According to r2SCAN, the Σ5 (310)[001] symmetric tilt grain boundary in rock-salt ZrN has a d_min(N-N) of 3.07 Å, a smallest distance between an nitrogen atom and any zirconium atom of 2.16 Å and a d_min(Zr-Zr) of 3.09 Å.
According to r2SCAN, the Σ15 (5-12)[11-2] symmetric tilt grain boundary in rock-salt TiN has a d_min(N-N) of 2.81 Å, a smallest distance between an nitrogen atom and any titanium atom of 1.85 Å and a d_min(Ti-Ti) of 2.77 Å.